First-principles data

Formula & Space group & Case & Theory & Average displacement of first-nearest-neighbor atoms away from the defect site [Å] & Maximum displacement of a host atom from its unrelaxed position [Å] \\
\hline
Al$_{12}$GaZn$_3$ & P4/mmm & neutral aluminum-site vacancy (VAl) (site 3 of 5), 32-atom cell & r2SCAN & -0.052 & 0.090 \\
Al$_2$Ga$_2$In$_3$As$_7$ & I$\bar{4}$m2 & neutral aluminum on the gallium site (AlGa), 28-atom cell & PBEsol & -0.001 & 0.003 \\
ZnRh$_3$Ca$_2$ & R$\bar{3}$m & neutral rhodium on the zinc site (RhZn), 24-atom cell & r2SCAN & 0.004 & 0.032 \\
Ti$_2$HfCr$_3$N$_6$ & P3m1 & neutral nitrogen-site vacancy (VN) (site 4 of 6), 48-atom cell & r2SCAN & 0.035 & 0.053 \\
Ir$_2$SrB$_2$ & Fddd & neutral iridium-site vacancy (VIr), 30-atom cell & r2SCAN & 0.165 & 0.372 \\
Ga3AlN3P & P3m1 & neutral Al-on-Ga antisite (site 2 of 6), 48-atom cell & r2SCAN & -0.030 & 0.034 \\
Ba2ScHfO6 & Fm-3m & neutral Sc-on-Ba antisite, 30-atom cell & r2SCAN & -0.035 & 0.533 \\
BiSO & I4/mmm & neutral sulfur-site vacancy (VS), 30-atom cell & r2SCAN & -0.025 & 0.139 \\
AlTi$_2$O & P6$_3$/mmc & neutral titanium on the aluminum site (TiAl), 32-atom cell & r2SCAN & 0.024 & 0.069 \\
RbLi2YCl6 & R-3 & neutral Cl vacancy, 40-atom cell & r2SCAN & 0.038 & 0.179 \\
Co$_8$WNbTa$_2$ & P3m1 & neutral cobalt-site vacancy (VCo) (site 1 of 4), 36-atom cell & r2SCAN & -0.091 & 0.109 \\
RbInP & C2/m & neutral In vacancy, 36-atom cell & r2SCAN & 0.222 & 0.446 \\